DFT results

Crystal	Space group	Method	Bulk modulus K [GPa]
MoGa12	Im-3m	r²SCAN	85
TbNb2Fe9	R-3m	r²SCAN	151
Hg5Ga2S8	I-4m2	r2SCAN+rVV10	51
Zr3AlC	Pm-3m	r²SCAN	142
wurtzite-derived Zn2PN3	-	r²SCAN	195
In3SbSe2	I4/mmm	r2SCAN+rVV10	60
PbYCuS3	Pnma	r2SCAN+rVV10	64
Pt4SeS3	I-42m	r²SCAN	136
YIr3P	I4mm	r²SCAN	225
Ni2AlGe3	C222_1	r²SCAN	134
Nb4As3	Cmcm	r2SCAN+rVV10	177
Cd2FeSbO6	R3	r²SCAN	157
GaGe2As	I-42d	r2SCAN+rVV10	68
BiIrSe	P213	r2SCAN+rVV10	135
BaMgScF7	P21/c	r2SCAN+U	57
NiMnFeS4	Imma	r²SCAN	83
Y3As2Te	P-3m1	r²SCAN	75
La3ZrSb5	P63/mcm	r2SCAN+rVV10	66
hexagonal FeInO3	P6_3/mmc	r2SCAN+U	188
Li5Cu2Fe5O12	C2	r2SCAN+U	136
BaCu2S2	I4/mmm	r²SCAN	73
CaV2O5	Pmmn	r2SCAN+U	80
Sr5Al6	P-6m2	r²SCAN	37
Zr5Al3	I4/mcm	r²SCAN	107
ZnAlON	Pmc21	r²SCAN	162
LaPd2Ga3	P6/mmm	r²SCAN	113
ScInS3	Fddd	r2SCAN+rVV10	56
GaSiO3	P2_1	r²SCAN	40
Nd2Co2In	Cmmm	r²SCAN	67
Mo3Ir	Pm-3n	PBEsol	306
Li4In4Sn	I4/mmm	r2SCAN+rVV10	39
TiMoAs2	P-3m1	r²SCAN	153